DFT results

Task: estimate the r²SCAN+rVV10 result for CuZn3InS5 in P1.
Answer: net spin moment 0.00 μB per atom